First-principles data

We ran r²SCAN+rVV10 on CsHgBr3 [Pm-3m] and found that its mean Bader basin volume (Cs) is 39.9 Å³, its mean Bader basin volume (Hg) is 20.5 Å³ and its mean Bader basin volume (Br) is 36.9 Å³. We ran r²SCAN+rVV10 on C17H13NOS2 [P-1] and found that its mean Bader basin volume (C) is 10.4 Å³, its mean Bader basin volume (H) is 6.3 Å³, its mean Bader basin volume (O) is 17.6 Å³, its mean Bader basin volume (N) is 11.2 Å³ and its mean Bader basin volume (S) is 27.3 Å³. We ran DFT-r2SCAN on ZrRu6P4 [P-6m2] and found that its mean Bader basin volume (Zr) is 13.2 Å³, its mean Bader basin volume (Ru) is 14.2 Å³ and its mean Bader basin volume (P) is 12.9 Å³. When Cs2TiO(P2O7) [P2_12_12_1] is calculated with DFT-r2SCAN, the mean Bader basin volume (Cs) is 36.9 Å³, the mean Bader basin volume (Ti) is 8.2 Å³, the mean Bader basin volume (P) is 2.9 Å³ and the mean Bader basin volume (O) is 17.6 Å³.